| compound | space group | case | theory | result |
|---|---|---|---|---|
| LaIrAl<sub>6</sub> | P4/mmm, #123 | Zr atom occupying a La lattice site, sublattice concentration 1/4 | hybrid DFT (HSE06) | substitutional energy 1.76 eV |
| HfSi2O6 | C2/c | neutral Si-on-Hf antisite, 36-atom cell, from the pure elements | DFT (r2SCAN) | ΔE<sub>f</sub> 4.58 eV |